Computed values

We ran DFT-r2SCAN on the (1 1 1) surface plane of Cu2SeS (space group P-4m2, tetragonal) and found that its work function is 5.8 eV.
When the (0001) surface plane of Au3Sn (space group P63/mmc, hexagonal) is calculated with r²SCAN+rVV10, the work function is 4.9 eV.
When the (10-12) surface of Ta2GeC (space group P63/mmc) is calculated with DFT-r2SCAN, the work function is 4.0 eV.
We ran DFT-r2SCAN on the (11-20) surface plane of Ho2ScHfRe6Os2 (space group P3m1, trigonal) and found that its work function is 4.0 eV.